Simulation summary

formula	case	method	remark	Bader charge of O (ground state) [e]	Bader charge of O (with the core hole, counting its charge) [e]
monoclinic HfO₂(001) hydroxylated to 7.6 bridged OH groups/nm²	surface O atom (bonded to 2 Hf, and to Sn of the adsorbate; 0.1 Å below the adsorbate-free surface's top heavy atom) beside reacted Sn(NMe2)4 (turned into C8H25N4Sn (with H from the slab, on Hf and O)), adsorbed at an areal density of 0.95/nm²	r2SCAN on r2SCAN+rVV10 geometries	other products may be lower	-1.28	-0.79